Computed values

We ran vdW-DF3-opt1 on a neutral vacant platinum site (6-fold site) in Au2Pt7Sr3 (space group C2/m) (36-atom supercell, elemental reference states) (remark: doubtful: it includes the strain energy of another functional's geometry) and found that its formation energy is 2.02 eV. When phosphorus at the aluminum position in double perovskite NbAlSr2O6 (1 out of 4) is calculated with r2SCAN meta-GGA, the calculated widest gap near the Fermi level is 2.975 eV and the calculated gap between filled and empty levels is 0.000 eV. We ran DFT-LDA on tin at the arsenic position in La2AsSe (space group I41/amd) (1 out of 8) (remark: doubtful: it includes the strain energy of another functional's geometry) and found that its substitution energy is 1.93 eV. We ran HSE06 hybrid DFT on the (100) surface plane of D022 Ni3Ta (space group I4/mmm) (3.6 Å thin film) and found that its density of states within about 0.2 eV of the Fermi level is 0.781 states/eV per atom. We ran r²SCAN+rVV10 on the (100) surface plane of NiCdF4 (space group Cmmm) (10.4 Å thin film) and found that its ionization potential is 7.73 eV. We ran r2SCAN meta-GGA on a neutral Cr-on-Li antisite in LiCrS2 (space group C2/m) (32-atom cell) and found that its net spin moment of the cell is 5 μB and its largest spin moment on one atom is 3.501 μB. When a (110)-oriented film of In4Ti5 (approx. thickness 7 Å, Sn instead of the outermost In) is calculated with DFT (PBEsol), the mean distance to the nearest neighbour is 2.855 Å, the height between the outermost atoms is 5.305 Å and the distance from a replaced site to the nearest atom of the rest of the film is 2.923 Å. When the (11-20) surface of RbCrSe2 (space group R-3m) (7.6 Å film) is calculated with HISS, the ionization potential is 4.43 eV. We ran DFT (PBEsol) on lithium at the magnesium position (next to 2 Ca and 10 Mg) in HfMg14Ca (space group P-6m2) (1 out of 28) and found that its substitution energy is -0.01 eV. We ran MS-PBEl on PdZn5 (space group P-62m) and found that its density of states within about 0.2 eV of the Fermi level is 0.252 states/eV per atom. We ran TM on the (100) surface of Ta2SnSe4 (space group Imm2) (8.5 Å film) and found that its work function is 4.21 eV. We ran AM05 on niobium at the titanium position (site 2 of 2) in ordered Hf0.25Zr0.25Ti0.5N (space group P4mm) (1 out of 8) (remark: doubtful: it includes the strain energy of another functional's geometry) and found that its substitution energy is 1.36 eV. We ran HSE06 hybrid DFT on DyTl (space group Pm-3m) and found that its density of states within about 0.2 eV of the Fermi level is 3.545 states/eV per atom, its spin polarisation near the Fermi level is -84.66 % and its largest spin moment on one atom is 4.897 μB. We ran DFT (PBEsol) on AuPd2AgO4 (space group P2/m) and found that its density of states within about 0.4 eV of the Fermi level is 0.278 states/eV per atom. When LaRh6Sn4 (space group P-6m2) is calculated with r2SCAN meta-GGA, the lattice constant a is 7.568 Å and the lattice constant c is 4.091 Å. We ran DFT (PBEsol) on SnNbTi2 (space group Ama2) and found that its elastic Debye temperature is 281.7 K. When Ga substituting for Zn (next to 12 Zn) in VZn7 (space group Fm-3m) (1 in 28) is calculated with DFT-LDA (remark: doubtful: it includes the strain energy of another functional's geometry), the substitution energy is 0.48 eV. We ran DFT (PBEsol) on the (10-10) surface of MoNiAs (space group P-62m) (5.2 Å film) and found that its density of states within about 0.2 eV of the Fermi level is 1.036 states/eV per atom. We ran DFT (PBEsol) on AlAgNiTa (space group F-43m) and found that its density of states within about 0.4 eV of the Fermi level is 0.525 states/eV per atom. When MoV3 (space group Cmcm) is calculated with PET-OMat-S (machine-learned potential), the shear modulus (Hill average) is 27.77 GPa, the Young's modulus (Hill average) is 79.45 GPa, the Poisson's ratio (Hill average) is 0.431, the longitudinal speed of sound in a polycrystal is 5.552 km/s, the transverse speed of sound in a polycrystal is 1.938 km/s and the elastic Debye temperature is 272.3 K. We ran HSE06 hybrid DFT on the (001) surface plane of Pd2Co5 (space group C2/m) (15.1 Å thin film) (remark: doubtful: the cells may be in different spin or electronic states, so their differences needn't come from the stated change) and found that its magnetic moment is 1.53 μB/atom. We ran r2SCAN meta-GGA on aluminum at the germanium position (site 1 of 3) in Ge5Si7 (space group P2) (1 out of 10) and found that its lattice constant a is 5.523 Å, its lattice constant b is 5.536 Å, its lattice constant c is 8.781 Å, its mean distance from the doped site to its 4 nearest neighbours is 2.445 Å and its change in volume per atom is 0.566 %. We ran r²SCAN+rVV10 on the (100) surface of TiAl2 (space group Pmmn) (6.2 Å film) and found that its work function is 3.75 eV. We ran rVV10 on a freestanding sheet of ZrNa2Cl6 (space group R-3) (1 ML) and found that its electron affinity is 4.52 eV.